First-principles data

GaAlB2P4 in Pmm2, #25 by PBEsol -> density of states within about 0.2 eV of the Fermi level 0.289 states/eV per atom
bcc iron by PBE -> elastic Debye temperature 482.4 K [experiment: Debye temperature = 464 K (α)]
SnSi7 in P-43m, #215, on the lattice of GeSi7 by r²SCAN -> shear modulus (Hill average) 61.45 GPa, Young's modulus (Hill average) 155.9 GPa, elastic constant C11 173.6 GPa, elastic constant C12 81.65 GPa, elastic constant C44 74.64 GPa
GeSi4 in R3m, #160, +0.75% biaxial strain in the (0001) plane by PBE -> hole mass (harmonic mean over directions) 0.204 m_e
Sn3Si3P8 in P-6, #174 by r²SCAN -> calculated band gap 0.00 eV
NiCu2Zn in P4/mmm, -0.8% uniaxial strain along [110] by LDA -> density of states within about 0.2 eV of the Fermi level 0.261 states/eV per atom, mean Fermi velocity 6.593 10⁵ m/s, energy relative to the unstrained cell 0.538 meV/atom, uniaxial stress, positive in tension -1.962 GPa
magnesium sulphide in F-43m, #216 by PET-OMat-S (machine-learned potential) -> longitudinal speed of sound in a polycrystal 6.340 km/s, transverse speed of sound in a polycrystal 3.110 km/s, elastic Debye temperature 365.1 K
La4N3F3 in P2/m, #10, -3% biaxial strain in the (001) plane by PBE -> volume 17.7 Å³ per atom